Simulation summary

Crystal  Space group  System  Method  Remark  Result
MgPb<sub>2</sub>SnS<sub>4</sub>  P2/m, monoclinic  -  PBEsol  -  volume 23.2 Å^3/atom
Sc<sub>5</sub>AgS<sub>8</sub>  F-43m, cubic  -  PBEsol  -  second-order elastic constant C<sub>44</sub> 27.07 GPa; polycrystalline Poisson's ratio ν (Hill average) 0.379; longitudinal wave velocity of the polycrystalline aggregate 5.692 km/s; polycrystalline transverse sound velocity 2.515 km/s; Debye temperature from elastic constants 304.7 K
GeSi7C8  P-4m2  on the lattice of SnSi7C8  optB88-vdW  -  calculated band gap 1.52 eV
LuScCu2O2S2  P4mm  -  PBEsol+U+D3(BJ)-ATM  -  Debye temperature from elastic constants 329.8 K
Mo<sub>3</sub>Cr  Immm, orthorhombic  under biaxial strain of +2% in the (001) plane, other dimensions fixed  SevenNet-0 (machine-learned potential)  doubtful: it relaxed to a cell whose proportions differ from the given one's by over 8%; without LO-TO splitting  maximum zone-center phonon frequency (no LO-TO splitting) 202 cm-1
SrSnSSe  P4/mmm, tetragonal  in the SrPbSSe lattice  r²SCAN  -  avg. NN distance r<sub>NN</sub> 3.047 Å; avg. NN distance at the Sn site (6 neighbors) 3.062 Å
CuNi<sub>2</sub>Si  P4/mmm, tetragonal  -  optB86b-vdW  -  volume 11.0 Å^3/atom
CAl<sub>4</sub>Cl<sub>6</sub>O  R3m, rhombohedral  -  HSE06+D3(BJ)  -  E<sub>form</sub> -0.99 eV/atom
Sr2Ca2As2S  I4/mmm  -  HSE06  -  calculated direct gap E<sub>g</sub>,dir 1.446 eV
PtPd<sub>2</sub>  Cmcm, orthorhombic  under uniaxial strain of -3% in the [001] direction  r²SCAN  -  softest optical mode frequency at q = 0 (negative if unstable) 92.91 cm-1
V<sub>4</sub>S<sub>3</sub>O<sub>3</sub>  C2, monoclinic  -  BLYP  -  magnetic moment per atom 0.80 μ_B/atom
La<sub>2</sub>Ru<sub>3</sub>Co  R-3m, rhombohedral  -  SevenNet-l3i5 (machine-learned potential)  without LO-TO splitting  maximum zone-center phonon frequency (no LO-TO splitting) 165 cm-1